Calculated properties

* D019 WIr3 (P63/mmc): rev-vdW-DF2 (remark: doubtful: it includes the strain energy of another functional's geometry) formation enthalpy -0.36 eV/atom
* rutile germanium dioxide (P42/mnm): rSCAN (remark: doubtful: it includes the strain energy of another functional's geometry) formation enthalpy -1.87 eV/atom; vs observed: formation enthalpy = -580.2 kJ/mol (crII, 298.15 K)
* GeSiW (I4mm): PBE formation enthalpy -0.11 eV/atom
* Ge5MoSiW2 (C2): PBEsol formation enthalpy -0.09 eV/atom
* BaIPSr (R3m): LDA (remark: doubtful: it includes the strain energy of another functional's geometry) formation enthalpy -1.60 eV/atom
* HfS4Sn (C2/m), nanosheet, number of layers: 1: PBE+D3(BJ) formation enthalpy -0.99 eV/atom
* α-zirconium nitride bromide: LDA formation enthalpy -2.19 eV/atom
* Br6MgPb2 (P-31m): PET-MAD-S 1.6+D3(BJ) (machine-learned potential) formation enthalpy -1.40 eV/atom
* ordered GeS0.25Se0.25Te0.5 (Pm): rev-vdW-DF2 formation enthalpy -0.16 eV/atom
* CdCrTe2 (R3m): PBEsol formation enthalpy 0.00 eV/atom
* AuCdP3 (C2/m): LAK (remark: doubtful: it includes the strain energy of another functional's geometry) formation enthalpy -0.06 eV/atom
* GeMg2P6Si2Zn (Cm): SevenNet-l3i5 (machine-learned potential) formation enthalpy -0.24 eV/atom
* Sb4SeTe5 (C2/m): r2SCAN+rVV10 (remark: doubtful: it includes the strain energy of another functional's geometry) formation enthalpy -0.16 eV/atom
* wurtzite ZnSe (P63mc): r2SCAN formation enthalpy -0.84 eV/atom; vs observed: ZnSe (α, F-43m): formation enthalpy = -164.5 kJ/mol (298.15 K, vapour pressure)
* Sc3In2N5 (C2/m): PBEsol formation enthalpy -1.16 eV/atom
* PdPt3Sr2 (R-3m): r2SCAN formation enthalpy -0.88 eV/atom
* Ge2Si4W3 (Fmm2): rev-vdW-DF2 (remark: doubtful: it includes the strain energy of another functional's geometry) formation enthalpy -0.16 eV/atom
* Fe2Ni2Tl2TeS3 (C2): PET-OMat-S (machine-learned potential) (remark: not the ground state) formation enthalpy -0.29 eV/atom
* Ga6Se5Te (Cm), nanosheet, number of layers: 1: r2SCAN+D3(BJ) formation enthalpy -0.57 eV/atom
* C3HfN3Nb2Zr3 (Pm): PET-OMat-S (machine-learned potential) formation enthalpy -1.26 eV/atom
* AsGaIn2P2 (P4mm): r2SCAN (remark: doubtful: it includes the strain energy of another functional's geometry) formation enthalpy -0.02 eV/atom
* HfTiGe2Si2 (C2): PBEsol (remark: doubtful: it includes the strain energy of another functional's geometry) formation enthalpy -0.54 eV/atom
* Pd6Se5Te (R32): PET-OMat-S (machine-learned potential) formation enthalpy -0.27 eV/atom
* ordered PdTe0.5S1.5 (Pc): PBEsol formation enthalpy -0.28 eV/atom
* Ge6PbSi4Sn (Cm): r2SCAN (remark: doubtful: it includes the strain energy of another functional's geometry) formation enthalpy 0.09 eV/atom
* CrSBr (chromium sulfide bromide) (Pmmn): MACE-MPA-0 (machine-learned potential) (remark: doubtful: it includes the strain energy of another functional's geometry) formation enthalpy -0.83 eV/atom
* Sn5GeN8 (Pm): PBEsol (remark: doubtful) formation enthalpy 0.19 eV/atom
* Ag3Au5Zn8 (Pm-3m): MACE-MPA-0 (machine-learned potential) formation enthalpy -0.16 eV/atom
* Co2Fe3Ni2W (Cmm2): PBEsol formation enthalpy 0.00 eV/atom
* Na4TaNb3O12 (Im-3m): SevenNet-0 (machine-learned potential) formation enthalpy -2.48 eV/atom
* ordered In0.4Al0.6P0.4As0.6 (R3m): PBE formation enthalpy -0.38 eV/atom
* L11 NiCu (R-3m): RPBE (remark: doubtful: it includes the strain energy of another functional's geometry) formation enthalpy 0.06 eV/atom